{"compound": "wolframite-type ScNbO4", "space_group": "P2/c", "method": "r²SCANh", "formation energy [eV/atom]": -3.39}
{"compound": "CaY4Hg2Te2", "space_group": "Cmce", "method": "r²SCAN+rVV10", "formation energy [eV/atom]": -1.03}
{"compound": "HfTa2Te6", "space_group": "C2/m", "method": "optB86b-vdW", "formation energy [eV/atom]": -0.47}
{"compound": "Hf3B4", "space_group": "Immm", "method": "r2SCAN", "formation energy [eV/atom]": -0.91}
{"compound": "ordered ZnGe0.5Si0.5N2", "space_group": "Pmn21", "method": "HSE06", "formation energy [eV/atom]": -0.53}
{"compound": "TmRhGe", "space_group": "Pnma", "method": "r2SCAN", "formation energy [eV/atom]": -1.08}
{"compound": "SrCdIn4", "space_group": "Cmcm", "method": "r2SCAN", "formation energy [eV/atom]": -0.31}
{"compound": "ScTcGe", "space_group": "P-62m", "method": "r2SCAN", "formation energy [eV/atom]": -0.66}
{"compound": "ThBiSb", "space_group": "P4/nmm", "method": "vdW-DF-cx", "formation energy [eV/atom]": -0.67}
{"compound": "La7Sn3N2", "space_group": "Cmmm", "method": "r2SCAN", "formation energy [eV/atom]": -1.08}
{"compound": "Ca3ZnO4", "space_group": "Cm", "method": "HSE06", "formation energy [eV/atom]": -2.50}
{"compound": "ScMg8", "space_group": "Cmcm", "method": "r2SCAN", "formation energy [eV/atom]": -0.01}
{"compound": "CsTmCdTe3", "space_group": "Cmcm", "method": "r²SCAN+rVV10", "formation energy [eV/atom]": -1.28}
{"compound": "Sc2NiSi", "space_group": "P21/m", "method": "r2SCAN", "formation energy [eV/atom]": -0.70}
{"compound": "Na2MgSnTe4", "space_group": "I-42m", "method": "r²SCAN+rVV10", "formation energy [eV/atom]": -0.76}
{"compound": "Ca3ZnGe3", "space_group": "C2/m", "method": "r2SCAN", "formation energy [eV/atom]": -0.68}
{"compound": "ordered Ta0.25Nb0.75", "space_group": "Fm-3m", "method": "r2SCAN", "formation energy [eV/atom]": 0.00}
{"compound": "ZnSiAsP", "space_group": "I212121", "method": "r2SCAN", "formation energy [eV/atom]": -0.34}
{"compound": "Ge3TeSe2", "space_group": "P3m1", "method": "r²SCAN+rVV10", "formation energy [eV/atom]": -0.13}
{"compound": "BaRh2B2", "space_group": "I4/mmm", "method": "r2SCAN", "formation energy [eV/atom]": -0.58}
{"compound": "Pd5InSe", "space_group": "P4/mmm", "method": "r²SCAN+rVV10", "formation energy [eV/atom]": -0.41}
{"compound": "PbMg2O4", "space_group": "Imma", "method": "r2SCAN", "formation energy [eV/atom]": -2.09}
{"compound": "TaGa3", "space_group": "I4/mmm", "method": "r2SCAN", "formation energy [eV/atom]": -0.20}
{"compound": "TlSe-type thallium indium sulfide", "method": "r²SCAN+rVV10", "formation energy [eV/atom]": -0.68}
{"compound": "Ti2VC3", "space_group": "Immm", "method": "r2SCAN", "formation energy [eV/atom]": -0.83}
{"compound": "Sr6CaHf(BO3)6", "space_group": "R-3", "method": "r²SCANh", "formation energy [eV/atom]": -3.15}
{"compound": "NaSm3Ti2Sb2O14", "space_group": "P2/c", "method": "r2SCAN", "formation energy [eV/atom]": -2.94}
{"compound": "K2SiAs2", "space_group": "Ibam", "method": "r2SCAN", "formation energy [eV/atom]": -0.59}
{"compound": "GeSb4S7", "space_group": "P-3m1", "method": "HSE06+D3", "formation energy [eV/atom]": -0.22}
{"compound": "LiCa2CuN2", "space_group": "P42/mnm", "method": "r²SCAN+rVV10", "formation energy [eV/atom]": -0.79}
{"compound": "ThZr4", "space_group": "I4/m", "method": "r2SCAN", "formation energy [eV/atom]": 0.06}
{"compound": "Li6Sr2Mg", "space_group": "P-3m1", "method": "r2SCAN", "formation energy [eV/atom]": 0.00}